Calculated properties

Ruddlesden–Popper Sr3Ti2O7 (I4/mmm, No. 139), -1.6% biaxial strain in the (001) plane by DFT-PBEsol → calculated band gap E_g 2.04 eV [expt.: unstrained Sr3Ti2O7 (layered perovskite, I4/mmm): band gap = 3.2 eV]
MgGa2GeO6 (R3, No. 146), on the lattice of MgGa2SnO6 by AM05 → calculated band gap E_g 2.46 eV
27R-silicon carbide (R3m, No. 160), +1.5% uniaxial strain along [1-100] by DFT-HSE06 → calculated band gap E_g 2.82 eV [expt.: unstrained SiC (4H, P63mc): band gap = 3.26 eV (300 K)]
HfSnO4 (Cmmm, No. 65), -0.75% biaxial strain in the (100) plane by DFT (LDA) → calculated band gap E_g 2.33 eV
CaRu2GeAs (I4mm, No. 107), on the lattice of SrRu2GeAs by r²SCAN+SOC → calculated band gap E_g 0.00 eV
GeSiO4 (I41md), -1% uniaxial strain along [110] by DFT-HSE06 → calculated band gap E_g 5.33 eV
copper(I) phosphate (P-43m, No. 215) by DFT-HSE06 (remark: doubtful) → calculated band gap E_g 1.20 eV
Sc2ZrRu3Si3 (Amm2, No. 38) by DFT-HSE06 → calculated band gap E_g 0.00 eV
BaCaAg2As2 (P-3m1, No. 164), -2% biaxial strain in the (11-20) plane by revPBE0+SOC → calculated band gap E_g 1.11 eV
Sr2AuN (R-3m) by mTASK → calculated band gap E_g 1.22 eV
Rb2CaThSe4 (P2/m, No. 10) by TASK → calculated band gap E_g 3.34 eV
GeBiF5 (C2/c, No. 15) by LC-ωPBE → calculated band gap E_g 9.08 eV